Simulation summary

Al [R-3m], (0001) surface, 14.0 Å film by HSE06 (remark: doubtful: it includes the strain energy of another functional's geometry) -> surface energy γ 0.84 J m-2 [experimental value: Al (fcc, Fm-3m): mean surface energy = 1.169 J/m² (polycrystal, ultrasonic measurement)]
ordered Ge0.4Si0.6C, isolated sheet by r2SCAN (remark: doubtful) -> work function 4.64 eV
SrAuZn2Sn [I4mm], neutral Sr vacancy, 25-atom cell by vdW-DF-cx -> N(E) within ~0.4 eV of EF 0.411 states/eV per atom
MgZn2S2Te [#44] by HSE06 -> calculated band gap Eg 2.05 eV
Ca2NbNi3As4 [#21], lanthanum substituting for calcium, 1 out of 6 by HSE06 -> substitution energy -0.92 eV
Ti3Ta2NbRu6 [I4/mmm] by r²SCAN-L -> N(E) within ~0.4 eV of EF 1.113 states/eV per atom
aluminum oxide [#15], (010) face, 11.5-Å-thick slab by optPBE-vdW -> E_vac − E_CBM 3.68 eV [experimental value: Al2O3 (phase not stated): electron affinity = 1 eV]
Mg2NiIn8 [#123], neutral carbon interstitial defect, supercell size: 33 atoms by r²SCAN+rVV10 -> N(E) within ~0.4 eV of EF 0.391 states/eV per atom
Cd3S2Se [Fdd2], (010) surface, 6.3 Å film by HSE12 -> E_vac − E_CBM 3.66 eV
BaPt2Sb2 [#12], (110) face, 14.3-Å-thick slab by r2SCAN -> surface energy γ 0.60 J m-2
vacancy-ordered double perovskite rubidium hexaiodopalladate, (111) face, 6.4-Å-thick slab by rev-vdW-DF2 -> ionization energy 5.47 eV
Cu2SnCl6 [#146] by LDA (remark: doubtful) -> hole effective mass (harmonic mean over directions) 3.270 mₑ
La2PtAuZn4 [Amm2] by TM -> N(E) within ~0.4 eV of EF 0.578 states/eV per atom
orthorhombic copper germanate, isolated sheet, number of layers: 1 by HSE06+D3(BJ) (remark: not the ground state) -> magnetization M 0.20 μB per atom
Si4C3Sn [R3m] by PBEsol -> elastic tensor component C33 346.1 GPa, elastic tensor component C44 57.84 GPa, Poisson's ratio (Voigt–Reuss–Hill average) 0.272, empirical Vickers hardness estimate 11.63 GPa, polycrystalline longitudinal sound velocity 7.791 km s⁻¹, polycrystalline shear wave velocity 4.359 km s⁻¹
MnFe2Ni [P3m1], (11-20) surface, 3.7 Å film by PBEsol -> magnetization M 2.47 μB per atom
ScNi2Al [#225] by r2SCAN -> calculated band gap Eg 0.00 eV
Ba4SeTe3 [Cmmm] by PET-OMAD-S (machine-learned potential) -> Voigt–Reuss–Hill shear modulus 16.92 GPa, VRH Young's modulus 43.11 GPa, Poisson's ratio (Voigt–Reuss–Hill average) 0.274, polycrystalline longitudinal sound velocity 3.227 km s⁻¹, polycrystalline shear wave velocity 1.800 km s⁻¹, Debye temperature ΘD from the average sound velocity 174.2 K
palladium diselenide [#205], vanadium substituting for palladium, 1 out of 8 by r2SCAN -> substitution energy -0.88 eV
In2SnS [#122], arsenic substituting for tin, 1 out of 8 by WC (remark: doubtful: it includes the strain energy of another functional's geometry) -> substitution energy -0.18 eV
Mg2CdZnTe4 [Cm] by PBEsol -> polycrystalline longitudinal sound velocity 3.513 km s⁻¹, polycrystalline shear wave velocity 1.705 km s⁻¹, Debye temperature ΘD from the average sound velocity 179.3 K
Ag3InTiSe4 [#215], neutral antisite silver on the titanium sublattice, relative to the pure elements, supercell of 36 atoms by HSE06 (remark: doubtful: it includes the strain energy of another functional's geometry) -> formation enthalpy 4.99 eV
W2PtPd3 [Pmm2], (110) surface, 9.0 Å film by EAM (force field) -> surface energy γ 1.79 J m-2
NbSi4C5 [#119] by r2SCAN -> a 3.125 angstrom, c lattice constant 22.79 angstrom
Zr2FeSi2 [#12] by PBEsol -> N(E) within ~0.4 eV of EF 0.629 states/eV per atom
Sn14SiC [#121] by r2SCAN -> N(E) within ~0.4 eV of EF 0.161 states/eV per atom, enthalpy of mixing ΔH_mix from the P-4m2 end members Sn7Si and Sn7C -17.94 meV atom⁻¹
NdAgSn [#186] by PBEsol -> mean atomic volume 24.5 Å³/atom
Bi2SSe2 [Pnma], (100) surface, 11.5 Å film by r2SCAN -> surface energy γ 0.13 J m-2
HfTi2Al4 [#139], lead substituting for aluminum, 1 out of 16 by PBEsol -> substitution energy 0.97 eV
epsilon-indium(III) sulfide, palladium substituting for indium, 6.25% Pd substitution by HSE06 -> calculated largest energy gap near the Fermi level 0.778 eV, calculated energy of the lowest unoccupied state relative to the highest occupied state 0.552 eV, net magnetic moment of the simulation cell (spin only) 1 Bohr magnetons, highest spin moment of any atom 0.429 Bohr magnetons [experimental value: undoped In2S3 (β, I41/amd): band gap = 2.0 eV (direct)]
ordered ZrS1.5Se0.5 [#12], isolated sheet, number of layers: 1 by r²SCAN+rVV10 -> E_vac − E_CBM 5.22 eV
LaPS [#62], silicon substituting for phosphorus, 1 out of 8 by r²SCAN+D3(BJ)-ATM (remark: doubtful: the moment doesn't fit the electron count, so bands are partly filled on this k-mesh) -> calculated energy of the lowest unoccupied state relative to the highest occupied state 0.000 eV